When the La_Zr defect in HfO4Zr in Pc, no. 7 (polar orthorhombic phase, Hf and Zr in alternate (001) planes, charge +1, spin 1, about C1 symmetry, nucleus: Zr with 7 O at 2.02 to 2.28 Å, 7.23 Å from the atom with the most spin) is calculated with HSE06 (remark: a lower, rearranged state exists; the defect's images may have set the spin's place; the isotropic part is numerically unsure by about 3 MHz; the isotropic part lacks core polarization), the ⁹¹Zr principal hyperfine coupling constant of smallest magnitude is 7.41 MHz, the zirconium-91 principal hyperfine coupling (intermediate in magnitude) is 8.38 MHz and the A(⁹¹Zr) principal value (largest in magnitude) is 8.94 MHz.